Simulation summary

r2SCAN+rVV10 gives Pnma PdSi(111) on Pm-3m LaMg(110) an interface separation energy of 2.94 J m-2, a shortest distance across the interface of 2.65 Å and a junction contact potential of 1.28 eV.